With r²SCAN+D3(BJ), we obtain for a (100)-oriented surface of Sc2In3 (space group P4/m) (film thickness 3.5 Å) a workfunction of 3.84 eV.
With r2SCAN meta-GGA, we obtain for a (11-20)-oriented surface of Mn2ZnC (space group R-3m) (film thickness 7.0 Å) (remark: doubtful) a workfunction of 4.08 eV.
With HSE06 hybrid DFT, we obtain for a (100)-oriented surface of Ca3Hf2TaN6 (space group C2/m) (film thickness 20.8 Å) (remark: doubtful) a workfunction of 1.48 eV.
Calculations on a sheet of TaPtTe5 (space group Cmcm) (2 layers) with DFT-LDA yield a workfunction of 4.92 eV.